Calculated properties

PBEsol run on W/Cu(110) (single adatom) (remark: the same calculation in r2SCAN+rVV10 missed its lab check on barriers; the adatom is metastable, as it's lower once it enters or rearranges the surface; functionals disagree on its spin) finished: hopping diffusion barrier E_hop along the lowest-barrier direction = 0.106 eV, adatom migration barrier for hopping in the second most favourable direction = 2.198 eV, surface exchange barrier = 0.106 eV
ωB97M-V/SMD//B3LYP-D4 with no outer waters run on [TaF5(H2O)2](aq), capped octahedral, singlet finished: E(HOMO) = -12.648 eV, LUMO energy level (E_LUMO, potentially a diffuse state) = 0.664 eV, solvation energy from a continuum solvent model = -151.8 kJ mol⁻¹, molecular electric dipole moment = 13.34 D
ωB97M-V//ωB97X-D3(BJ) run on dissociative electron capture by Be(OH)2 in the gas phase giving Be(OH) + OH⁻ (remark: not checked against measurements) finished: thermodynamic threshold energy at 0 K = 4.26 eV
one-shot HSE06 on r2SCAN+rVV10 orbitals and geometries run on a free-standing (011) film of 8 cation layers cut from polar orthorhombic (Pca21) HfO2, polar axis c, with 1 × (OH⁻ added on the positive face and H⁺ added on the negative face) per 37 Å² cell (remark: not checked against measurements) finished: γ_surf (mean of both faces, relative to the crystal and free H2O at 0 K) = 1.13 J/m2, relative energy ΔE taking the bulk m-phase (P21/c) and isolated H2O at 0 K as zero = 400.0 meV per cation, parent bulk phase energy with the monoclinic (P21/c) bulk set to zero = 71.9 meV per cation